First-principles data

* Ca3Ti2O7 [Cmc21], interstitial Ca: r2SCAN with HSE06 band edges (remark: further charges may be stable) number of unpaired electrons per defect of charge +2 0.00, number of unpaired electrons per defect of charge +1 1
* tetragonal perovskite BaTiO3, O_i center: r2SCAN with HSE06 band edges (remark: By its imaginary polar vibration the perfect crystal would distort at 0 K, and these numbers are for the undistorted form) number of unpaired electrons per defect of charge +2 0.00, number of unpaired electrons per defect of charge +1 1, number of unpaired electrons per defect of charge 0 0.00, number of unpaired electrons per defect of charge -2 0.00
* novgorodovaite (Ca2(C2O4)Cl2·2H2O), V_C center: r2SCAN with HSE06 band edges (remark: further charges may be stable) number of unpaired electrons per defect of charge +1 1, number of unpaired electrons per defect of charge 0 0.00
* Sr4RhTaO8 [Cmmm], V_O center, atomic position 4i: 0, 0.16, 0: r2SCAN with HSE06 band edges (remark: further charges may be stable) number of unpaired electrons per defect of charge +2 0.00, number of unpaired electrons per defect of charge +1 1, number of unpaired electrons per defect of charge 0 0.00